polar orthorhombic Hf0.5Zr0.5O2(111) thin film (space group Pca2_1) with platinum (111) top and bottom electrodes shorted together, 6 cation planes thick, ordered alloy, fcc Pt strained to fit the film, abrupt single-domain model, polarization counted from cubic fluorite, with W in place of all the outermost cations and 1 O added for each outermost cation at its top interface, polarized away from the top interface / PBEsol on r²SCAN+rVV10 geometries (remark: not checked against measurements; an electrode reconstructed; sensitive to spin; the film became distorted at an interface) / electric field in the film perpendicular to the interfaces (positive in the polarisation direction): 0.7 MV/cm
regular Si-O bond near the interface of nitrided SiO2 on Si0.75Ge0.25(110) strained to Si, 0.0 Å into the amorphous SiO2 from interface 1, total charge 0, reaction: among the atoms of Si-O + H2, a step that breaks H-H and forms Si-H and O-H / HSE06 (remark: one path at one site in one model; a more direct path may be much lower; not checked against measurements) / ETS − E(site⁰) − E(H2, gas): 2.29 eV
zinc-blende ZnS (F-43m), substitutional scandium on the zinc site (ScZn), net magnetization 0 μB (q = +1), 1 μB (q = 0) / DD-r²SCAN + one-dimensional multiphonon theory with HSE06 coupling (remark: other routes probably dominate; such values missed their lab check badly, and real capture can be far faster) / direct MPE electron capture cross section at room temperature (initial charge +1): 2.1e-20 cm²
pristine W(110), C atom (bonded to H, O and C, and to 2 W of the surface) of intact adsorbed benzaldehyde, areal coverage of 0.88 per square nanometer / PBEsol ΔSCF on r²SCAN+rVV10 geometries (remark: not checked against measurements) / core-level C 1s binding-energy shift (relative to C bonded to H, O and C in gaseous benzaldehyde, after adding the adsorbate-free surface's work function): -2.14 eV
rutile titanium dioxide, substitutional osmium on the titanium site (OsTi), net magnetization 3 μB (q = +1), 2 μB (q = 0) / DD-r²SCAN (remark: depends on the cell's size; such values missed their lab check) / vertical optical emission energy, conduction band to defect, charge +1 before capture: 0.27 eV / vertical excitation energy from the defect level to the CBM, initial charge state 0: 1.99 eV
near-interface interstitial H atom in the pseudomorphic Al0.25Ga0.75As-on-GaAs(001) stack, 5.7 Å inside GaAs from interface 1, neighbours 1 As + 1 Ga (charge +1) and 1 Ga (charge -1) / HSE06 (remark: one site in one model) / net spin magnetic moment in charge state 0: 1 μB / shortest bond length of the H atom, to Ga, charge state 0: 1.670 Å / IAO atomic charge of H for the defect in charge state 0: -0.07 e / maximum Hirshfeld spin moment on a single atom (As), charge state 0: 0.33 μB
Cu-on-Si substitution at the coincidence heterointerface of Pnma NiSi(010) and WC-prototype TaN(0001) with Ta termination, solute coverage 1 atom per 1.42 nm², 5:19 coincidence cell, 7.4° rotation, TaN strained 3.5% and -3% / r2SCAN (remark: not checked against measurements; an idealized interface, with no sites tried inside the TaN) / segregation energy at the most stable site, relative to a substitutional site in bulk NiSi (negative = favorable segregation): -0.91 eV
(001)-oriented polar orthorhombic Hf0.5Zr0.5O2 (space group Pca2_1) between short-circuited (110)-oriented tungsten electrodes, 8 cation planes thick, ordered alloy, bcc W strained to the oxide's in-plane lattice, abrupt single-domain model, P relative to fluorite (cubic), top W electrode with its interface plane replaced by Ru / PBEsol on r²SCAN+rVV10 geometries (remark: not checked against measurements; an electrode reconstructed) / ΔΦBn (mean of top and bottom interfaces, up minus down polarization): 0.05 eV / [E(P↑) − E(P↓)]/A: -0.58 J m⁻²
zinc-blende indium phosphide (F-43m), oxygen–oxygen defect pair (OP–OP), charge 0, atom: P with 4 In at 2.54 to 2.74 Å, 4.3 Å from the defect / PBEsol ΔSCF on r²SCAN geometries (remark: such values missed their lab check, which had only other elements; one k-point can split like atoms by about 0.3 eV) / P 2p XPS chemical shift relative to the defect-free host: -0.28 eV
cobalt (Fm-3m), solute element Cu at the (111)-oriented free surface, (332) vicinal, no reconstruction, step B (close-packed, triangular microfacet), 11.3 Å terraces, 1 Cu/7.3 Å of step / r²SCAN+rVV10 on rescaled PBEsol geometries (remark: this method missed its lab check) / energetic preference for the best step site over the best terrace site (positive for accumulation at steps): 0.34 eV / change in step line energy upon Cu segregation from the terrace to the step edge: -45 meV/Å / dilute-limit Boltzmann estimate of log10(best step site occupancy/best terrace site occupancy) at 25 °C: 5.7 / dilute-limit Boltzmann estimate of log10(best step site occupancy/best terrace site occupancy) at 200 °C: 3.6 / dilute-limit Boltzmann estimate of log10(best step site occupancy/best terrace site occupancy) at 400 °C: 2.5
F-adsorbed HfN(100) (θ = 14.7 F/nm², initially adsorbate-free surface), 0.81 nm² supercell / r²SCAN+rVV10 (remark: a rebuilt layer, which a real surface needn't reach; r2SCAN+rVV10's magnetism here may be an artefact) / broken back-bond count per simulation cell: 9
a-InGaO (In:Ga = 2:1), In atom (bonded to 5 O; 2.57 Å from the defect) at interstitial H (charge -1; as a hydroxyl; nearest metals Ga at 2.5 Å, In at 2.6 Å, In at 2.7 Å, Ga at 2.8 Å and In at 3.5 Å) / LAK on r²SCAN geometries (remark: such values missed their lab check, which had only other elements; a learned potential made the glass; it may ionize in a larger cell; metals trap two of the electrons, and in HSE06 such forms are almost never as stable as charge +1) / quadrupole coupling constant C_Q of ¹¹⁵In: -194 MHz
rock-salt magnesium oxide, vacancy–sodium defect pair (VMg–NaMg), charge -1, spin 1, about C2v symmetry, nucleus: Mg with 6 O at 2.04 to 2.15 Å, 2.15 Å from the atom with the most spin, mean of 4 alike / DD-PBE0 on HSE06 geometries (remark: the isotropic part lacks core polarization) / ²⁵Mg Fermi contact term a_iso: 1.09 MHz / ²⁵Mg axial hyperfine parameter b (A∥ = a + 2b): -0.13 MHz
LiF(100), ligand transfer F* + BFCl2 → Cl* + BF2Cl, which hands Cl to a top Li atom (originally bonded to 5 F), 1.18 nm² cell / r²SCAN+rVV10 / zero-point energy correction to the pre-reaction adsorption energy: 0.01 eV / zero-point energy correction to the reaction energy, from separated reactants to separated products: 0.02 eV
Mg at the Σ9 symmetric tilt grain boundary with [1-10] tilt axis and (114) habit plane in fcc Rh, 1 solute atom per 1.23 nm² / r2SCAN (remark: only its sign was checked against measurements; the host has moments that may be an artifact; the fracture surfaces are metastable) / free-surface minus interface segregation energy per solute atom (Rice-Wang, negative = embrittling), with the most stable site on either fracture surface: -0.35 eV / Δ(2γ_int), solute at its most stable site on either fracture surface: -0.05 J m⁻²
reaction ScCp2Cl* → ScCp2* + Cl* on Sc/Si-terminated ScSi(010) (axes c < a < b) / harmonic transition-state theory on RPBE//rev-vdW-DF2 / decadic logarithm of the forward rate coefficient in s⁻¹ at 200 °C: 10.6 / decadic logarithm of the forward rate coefficient in s⁻¹ at 300 °C: 11.0 / decadic logarithm of the forward rate coefficient in s⁻¹ at 400 °C: 11.2 / log10 of the backward rate constant in site⁻¹ s⁻¹ at 300 °C and unit coverages: 9.0 / base-10 logarithm of the reactive sticking coefficient at 300 °C: -1.9